{"compound": "InGaS2", "space_group": "P-6m2, hexagonal", "system": "uniaxial [0001] strain of +1.5%", "method": "r2SCAN+D3(BJ)", "computed minimum vertical band gap [eV]": 1.560}
{"compound": "Ti6AlSiC4", "space_group": "P-6m2, hexagonal", "system": "biaxial ε_∥ = +3%, (0001) plane", "experimental value": "unstrained Ti3Si0.5Al0.5C2 (alloy, P63/mmc): density = 4.35 g/cm³ (polycrystal, 298 K)", "method": "DFT (PBE)", "unit cell dimension a [angstrom]": 3.170, "c [angstrom]": 17.90, "calculated density [g/cc]": 4.161, "average nearest-neighbor distance [angstrom]": 2.250, "minimum distance from Al to its nearest neighbors [angstrom]": 2.911, "longest Al–X distance (X = first-shell neighbor) [angstrom]": 3.170}
{"compound": "InGaAlP3", "space_group": "P3m1, trigonal", "method": "revTPSS", "harmonic mean of the directional hole effective masses [mₑ]": 0.251}
{"compound": "rock-salt indium monoselenide", "experimental value": "bulk modulus = 51.2 GPa (rock-salt, high-pressure phase, equation of state extrapolated to zero pressure, powder XRD)", "method": "PBE+D3(BJ)", "bulk modulus B [GPa]": 56}
{"compound": "BiP6", "space_group": "C2/m, monoclinic", "system": "uniaxial [001] strain of +1.5%", "method": "DFT (PBEsol)", "unit cell dimension a [angstrom]": 10.72, "unit-cell parameter b [angstrom]": 3.464, "c [angstrom]": 8.604, "calculated density [g/cc]": 5.045, "average nearest-neighbor distance [angstrom]": 2.355, "minimum distance from P to its nearest neighbors [angstrom]": 2.233}
{"compound": "Au4Ga4Se6TeS", "space_group": "Amm2, orthorhombic", "method": "PET-MAD-S 1.6 (machine-learned potential)", "remark": "without LO-TO splitting", "highest-frequency Γ mode without LO–TO splitting [1/cm]": 344}
{"compound": "silver aluminium telluride", "space_group": "Amm2, orthorhombic", "experimental value": "AgAlTe2 (I-42d): band gap = 2.27 eV", "method": "PBE+D3", "computed electronic band gap [eV]": 0.00}
{"compound": "PbSiBiSb", "space_group": "R3m, rhombohedral", "method": "rev-vdW-DF2", "DOS near E_F (about ±0.2 eV) [states/eV per atom]": 0.354, "average Fermi velocity [10⁵ m/s]": 9.282}
{"compound": "In2O3", "space_group": "P-3m1", "experimental value": "In2O3 (cubic, Ia-3): band gap = 2.8 eV", "method": "DFT (PBEsol)", "computed minimum vertical band gap [eV]": 0.723}
{"compound": "SrCaTi2O6", "space_group": "Fm-3m, cubic", "method": "DFT (PBEsol)", "formation energy [eV per atom]": -3.20}
{"compound": "HfGeO4", "space_group": "Pc", "method": "r2SCAN meta-GGA", "remark": "doubtful: it includes the strain energy of another functional's geometry", "formation energy [eV per atom]": -2.84}
{"compound": "SiGe", "space_group": "P6_3/mmc, hexagonal", "method": "DFT (PBE)", "remark": "doubtful: it includes the strain energy of another functional's geometry", "relative total energy (R3 phase taken as zero) [meV/atom]": 319.0}
{"compound": "Mo2SSe2Te", "space_group": "P3m1", "system": "+1.5% biaxial strain in the (0001) plane", "method": "DFT (PBEsol)", "remark": "doubtful: the gap is so narrow that the bands may be inverted", "electron effective mass [mₑ]": 0.63}
{"compound": "La2BiAlO6", "space_group": "P4/mmm, tetragonal", "method": "PET-OMat-S (machine-learned potential)", "volume [Å³/atom]": 14.5}
{"compound": "InSbTe3", "space_group": "Amm2, orthorhombic", "method": "SevenNet-l3i5 (machine-learned potential)", "formation energy [eV per atom]": -0.13}
{"compound": "8H-silicon carbide", "space_group": "P6_3mc, hexagonal", "system": "+1.5% uniaxial deformation along [11-20], cell otherwise fixed", "experimental value": "unstrained SiC (alpha, wurtzite, P63mc): electron mass = 0.6 m_e (300 K)", "method": "DFT (PBE)", "electron effective mass [mₑ]": 0.39}